Relaxed structures from a DFT study of atomic Br adsorbed on Si(111), with one H on each top Si atom

They can include metastable forms and reference structures, such as a clean host or a free molecule. Learned potentials proposed many of the starting structures, and made any amorphous part.

A slab (BrH18Si54, net moment 1 μB), relaxed in r2SCAN+rVV10 with the first 27 atoms held:
73
Lattice="11.531 0 0 -5.7655 9.9862 0 0 0 27" pbc="T T F"
H 1.922 1.11 5
H 5.766 1.11 5
H 9.609 1.11 5
H 0 4.438 5
H 3.844 4.438 5
H 7.687 4.438 5
H -1.922 7.767 5
H 1.922 7.767 5
H 5.766 7.767 5
Si 1.922 1.11 6.496
Si 5.766 1.11 6.496
Si 9.609 1.11 6.496
Si 0 4.438 6.496
Si 3.844 4.438 6.496
Si 7.687 4.438 6.496
Si -1.922 7.767 6.496
Si 1.922 7.767 6.496
Si 5.766 7.767 6.496
Si 0 0 7.28
Si 3.844 0 7.28
Si 7.687 0 7.28
Si -1.922 3.329 7.28
Si 1.922 3.329 7.28
Si 5.766 3.329 7.28
Si -3.844 6.657 7.28
Si 0 6.657 7.28
Si 3.844 6.657 7.28
Si 0.001 0 9.643
Si -1.915 3.332 9.629
Si 1.916 3.332 9.629
Si 5.766 3.311 9.603
Si -3.835 6.665 9.625
Si 0 6.663 9.63
Si 3.835 6.665 9.625
Si -1.935 9.976 9.641
Si 1.936 9.977 9.641
Si 5.766 5.543 10.337
Si 0.001 2.219 10.433
Si 3.844 2.222 10.391
Si 7.688 2.223 10.391
Si -1.918 5.551 10.419
Si 1.92 5.551 10.42
Si 0.001 8.882 10.422
Si -3.862 8.867 10.467
Si 3.864 8.868 10.466
Si 5.767 5.508 12.647
Si 3.858 2.249 12.727
Si 7.674 2.251 12.727
Si 0 2.219 12.789
Si -1.912 5.563 12.772
Si 1.915 5.563 12.773
Si -3.836 8.883 12.845
Si 0.001 8.897 12.774
Si 3.836 8.885 12.842
Si 5.767 1.141 13.515
Si 1.959 1.154 13.538
Si 9.572 1.154 13.535
Si 0.001 4.441 13.539
Si 3.858 4.471 13.499
Si 7.676 4.471 13.498
Si -1.902 7.772 13.565
Si 1.904 7.773 13.564
Si 5.764 8.114 13.966
H 5.756 6.774 14.627
H 2.053 1.242 15.021
H 5.766 1.158 15.009
H 9.48 1.24 15.019
H 0.001 4.451 15.033
H 3.918 4.474 14.992
H 7.62 4.473 14.992
H -1.873 7.754 15.058
H 1.878 7.756 15.058
Br 5.771 9.257 15.964

A slab (BrH18Si54, net moment 1 μB), relaxed in r2SCAN+rVV10 with the first 27 atoms held:
73
Lattice="11.531 0 0 -5.7655 9.9862 0 0 0 27" pbc="T T F"
H 1.922 1.11 5
H 5.766 1.11 5
H 9.609 1.11 5
H 0 4.438 5
H 3.844 4.438 5
H 7.687 4.438 5
H -1.922 7.767 5
H 1.922 7.767 5
H 5.766 7.767 5
Si 1.922 1.11 6.496
Si 5.766 1.11 6.496
Si 9.609 1.11 6.496
Si 0 4.438 6.496
Si 3.844 4.438 6.496
Si 7.687 4.438 6.496
Si -1.922 7.767 6.496
Si 1.922 7.767 6.496
Si 5.766 7.767 6.496
Si 0 0 7.28
Si 3.844 0 7.28
Si 7.687 0 7.28
Si -1.922 3.329 7.28
Si 1.922 3.329 7.28
Si 5.766 3.329 7.28
Si -3.844 6.657 7.28
Si 0 6.657 7.28
Si 3.844 6.657 7.28
Si 7.694 0.004 9.629
Si 11.525 0.004 9.629
Si -1.922 3.335 9.63
Si 1.913 3.337 9.625
Si 5.774 3.337 9.626
Si 0.014 6.648 9.641
Si 7.674 6.649 9.641
Si 3.844 6.658 9.643
Si -1.921 9.97 9.602
Si 3.844 2.214 10.338
Si -0.002 2.224 10.419
Si 7.691 2.224 10.42
Si -1.921 5.554 10.422
Si -3.843 8.881 10.39
Si 0.001 8.881 10.39
Si 3.844 8.877 10.433
Si 1.942 5.54 10.467
Si 5.747 5.54 10.467
Si 3.845 2.174 12.645
Si -3.829 8.908 12.725
Si -0.012 8.908 12.726
Si -0.007 2.235 12.771
Si 7.696 2.236 12.772
Si -1.92 5.569 12.774
Si 1.916 5.556 12.844
Si 5.775 5.559 12.844
Si 3.844 8.878 12.789
Si 1.935 1.142 13.498
Si 5.754 1.142 13.498
Si 9.61 1.115 13.538
Si -1.92 7.799 13.514
Si 1.885 7.813 13.535
Si 5.804 7.815 13.536
Si -0.016 4.445 13.564
Si 7.707 4.446 13.564
Si 3.846 4.792 13.972
H 3.852 3.452 14.627
H 1.995 1.145 14.991
H 5.694 1.144 14.991
H 9.611 1.124 15.033
H -1.92 7.818 15.008
H 1.79 7.902 15.018
H 5.9 7.903 15.019
H -0.045 4.425 15.057
H 7.736 4.427 15.058
Br 3.845 5.939 15.966

A slab (BrH18Si54, net moment 1 μB), relaxed in r2SCAN+rVV10 with the first 27 atoms held:
73
Lattice="11.531 0 0 -5.7655 9.9862 0 0 0 27" pbc="T T F"
H 1.922 1.11 5
H 5.766 1.11 5
H 9.609 1.11 5
H 0 4.438 5
H 3.844 4.438 5
H 7.687 4.438 5
H -1.922 7.767 5
H 1.922 7.767 5
H 5.766 7.767 5
Si 1.922 1.11 6.496
Si 5.766 1.11 6.496
Si 9.609 1.11 6.496
Si 0 4.438 6.496
Si 3.844 4.438 6.496
Si 7.687 4.438 6.496
Si -1.922 7.767 6.496
Si 1.922 7.767 6.496
Si 5.766 7.767 6.496
Si 0 0 7.28
Si 3.844 0 7.28
Si 7.687 0 7.28
Si -1.922 3.329 7.28
Si 1.922 3.329 7.28
Si 5.766 3.329 7.28
Si -3.844 6.657 7.28
Si 0 6.657 7.28
Si 3.844 6.657 7.28
Si 3.845 -0.001 9.631
Si 7.688 0 9.63
Si 11.53 -0.001 9.631
Si 1.922 3.33 9.631
Si 5.771 3.332 9.627
Si 9.604 3.332 9.627
Si 0.001 6.657 9.63
Si 3.844 6.657 9.63
Si 7.688 6.652 9.627
Si -0.004 2.222 10.407
Si 3.849 2.222 10.407
Si 7.688 2.218 10.419
Si -1.92 5.548 10.419
Si 1.923 5.548 10.42
Si 5.766 5.548 10.419
Si -3.843 8.871 10.41
Si 0.002 8.875 10.418
Si 3.843 8.875 10.418
Si -0.019 2.231 12.763
Si 3.864 2.23 12.763
Si 7.688 2.219 12.772
Si -1.921 5.545 12.771
Si 1.923 5.547 12.771
Si 5.765 5.545 12.771
Si -3.843 8.852 12.768
Si 0.002 8.875 12.769
Si 3.843 8.876 12.77
Si 1.923 1.109 13.39
Si 5.77 1.104 13.539
Si 9.607 1.105 13.539
Si 0.003 4.442 13.542
Si 3.843 4.442 13.542
Si 7.688 4.437 13.535
Si -1.913 7.763 13.538
Si 1.923 7.766 13.535
Si 5.76 7.763 13.539
H 5.763 1.109 15.033
H 9.614 1.11 15.033
H -0.001 4.435 15.035
H 3.847 4.434 15.035
H 7.689 4.438 15.03
H -1.919 7.766 15.032
H 1.923 7.767 15.029
H 5.767 7.766 15.033
H 1.92 1.291 15.305
Br 1.916 1.613 16.814
